Simulation summary

formula, space group, system, theory, remark, result
LaGa2Si2, P-3m1, -, GGA-PBEsol, -, D(E) averaged from about 0.4 eV below to about 0.4 eV above EF 0.376 states/eV per atom
Tl3Eu, Pm-3m, "(111) surface, film thickness 8.2 Å", MACE-MPA-0 (machine-learned potential), -, surface energy γ 0.4 J m-2
SnPd5, R32, -, HSE, -, computed bandgap energy 0.0 eV
La6PS5, C2/m, "(010) surface, film thickness 12.4 Å", r²SCAN, -, computed bandgap energy 0.0 eV
Ga3NP2, Imm2, "(010) surface, film thickness 21.9 Å", r2SCAN+rVV10, -, surface energy γ 1.1 J m-2
Hf3Ru2Pd, P4/mmm, "(101) surface, 12.1 Å film", HISS, -, D(E) averaged from about 0.2 eV below to about 0.2 eV above EF 0.421 states/eV per atom
Au3YCa2, Cmmm, "neutral Y-on-Ca antisite defect, 24-atom cell, chemical potentials of the pure elements", HSE, doubtful: it includes the strain energy of another functional's geometry, E_f -0.4 eV
alpha-ferrous sulfate, -, "neutral Fe vacancy, 36-atom supercell", GGA-PBEsol, doubtful: it relaxed to a cell whose proportions differ from the given one's by over 8%, D(E) averaged from about 0.4 eV below to about 0.4 eV above EF 0.365 states/eV per atom; spin polarization near the Fermi level -99.94 %; total spin magnetic moment of the cell 22 μB; maximum local spin moment 3.707 μB
ZrMoGe, Pnma, -, PET-OMat-S (machine-learned potential), -, ΔEf -0.6 eV per atom
ZnHgS2, P-4m2, "Cd on the Hg site, 1-in-8 replacement", r²SCAN, -, "a 3.962 angstrom; unit cell dimension c 5.742 angstrom; ⟨dNN⟩ (dopant site, 4-fold coordination) 2.530 angstrom; volume change per atom -0.132 %"
LaRh6Sn4, P-6m2, "In substituting for Sn (6-fold site), 12.5% In", rev-vdW-DF2, -, D(E) averaged from about 0.4 eV below to about 0.4 eV above EF 0.531 states/eV per atom
Zn3Hg3Se2Te4, Cm, "neutral Se vacancy (site 1 of 2), 36-atom supercell", HSE, -, computed widest gap in the density of states around EF 1.059 eV; computed energy gap between occupied and unoccupied states 1.059 eV
InAl3Zn4N4O4, P1, -, HSE, -, median ħω of optical transitions 9.752 eV
α′-gallium(III) sulfide, Cc, "Au on the Ga site (site 1 of 2), 1-in-24 replacement", MACE-MPA-0+D3(BJ) (machine-learned potential), -, energy of substitution 3.2 eV
Ge3N4, I41/amd, "Co substituting for Ge (4-fold site), 1 in 12", vdW-DF2, "doubtful: the moment doesn't fit the electron count, so bands are partly filled on this k-mesh", total spin magnetic moment of the cell 1.157 μB; maximum local spin moment 1.164 μB
AlGaAsSb, P-4m2, "neutral Sb-on-Al antisite defect (next to 4 As), 32-atom cell, chemical potentials of the pure elements", DFT-LDA, doubtful: it includes the strain energy of another functional's geometry, E_f 2.1 eV